Simulation summary

According to vdW-DF3-opt1, the (010) surface of NbV2C in Cmcm (8.8 Å film) has a computed band gap of 0.00 eV.